Compound	Space group	Functional	Remark	Magnetic moment [μB/atom]
O$_4$TiW	#141	r²SCAN+U	-	0.33
Hf$_3$N	#182	r2SCAN meta-GGA	-	0.00
GeMgO$_3$ ilmenite	-	r²SCANh	-	0.00
Nb$_3$Si	#82	r2SCAN meta-GGA	-	0.00
AgBr$_2$	#12	r²SCAN+rVV10	-	0.00
Ga$_3$Gd$_3$O$_{12}$Sc$_2$ garnet	-	r2SCAN meta-GGA	the magnetic order is undecided	0.00
AgHf$_4$Ir	#123	r2SCAN meta-GGA	-	0.00
FeLi$_3$O$_{12}$V$_4$	#5	r²SCAN+U	-	0.00
OsPt3Si4	Pm	r2SCAN meta-GGA	-	0.00
MgMoNaO$_6$Y	#4	r2SCAN meta-GGA	-	0.00
ordered SiTe$_{0.5}$Se$_{0.5}$	#166	r2SCAN meta-GGA	-	0.00
Hf$_4$N$_5$Ta	#87	r2SCAN meta-GGA	-	0.00
Ca2CuGe2	C2/m	r2SCAN meta-GGA	-	0.00
Ag$_3$Te$_2$	#12	r2SCAN meta-GGA	-	0.00
FePt$_4$	#87	r2SCAN meta-GGA	-	0.96
O$_6$ScY$_3$	#148	HSE06 hybrid DFT	-	0.00
In$_2$SSn	#122	r2SCAN meta-GGA	-	0.00
ordered Mg$_{0.75}$Zn$_{0.25}$Se	#215	r2SCAN meta-GGA	-	0.00
PPd$_3$	#62	r2SCAN meta-GGA	-	0.00
O$_4$TeZn	#13	r²SCAN+rVV10	-	0.00
GeSe$_2$	#43	HSE06+D3	-	0.00
monoclinic N$_2$O$_4$	-	optB86b-vdW	-	0.00
Na2ZrN2	P-3m1	rev-vdW-DF2	-	0.00
Cu$_2$HfIn	#225	r2SCAN meta-GGA	-	0.00